Simulation summary

HgZn3Se4 (I-42m) / GGA-PBEsol / energy of formation -0.5 eV/atom
La2Ir4GaSn3 (P-4m2) / HSE / energy of formation -0.7 eV/atom
Mo2RuCo5 (Amm2) / MACE-MPA-0 (machine-learned potential) / energy of formation 0.0 eV/atom
VMnFeIn (F-43m) / MACE-MPA-0 (machine-learned potential) / energy of formation 0.1 eV/atom
In3Ga4SbAs6 (R3m) / GGA-PBEsol / energy of formation -0.2 eV/atom
Co2Pt2Ni3 (C2/m) / HSE (remark: doubtful: it relaxed to a cell whose proportions differ from the given one's by over 8%) / energy of formation -0.3 eV/atom
PtPd2Cu (P4/mmm) / MS2 (remark: doubtful: it includes the strain energy of another functional's geometry) / energy of formation -0.1 eV/atom
SrMgCu4Sn2 (R-3m) / SevenNet-l3i5 (machine-learned potential) / energy of formation -0.2 eV/atom
Sr3Fe2SnO9 (P-3m1) / GGA-PBEsol / energy of formation -2.1 eV/atom
Cu2HgSiTe3S (Pc) / HSE / energy of formation -0.3 eV/atom
Sn2CdBi2 (I4/mmm) / vdW-DF3-opt1 (remark: doubtful: it includes the strain energy of another functional's geometry) / energy of formation 0.1 eV/atom
Hf4Ni4BiSb3 (Fmm2) / MACE-MPA-0 (machine-learned potential) (remark: doubtful: it includes the strain energy of another functional's geometry) / energy of formation -0.4 eV/atom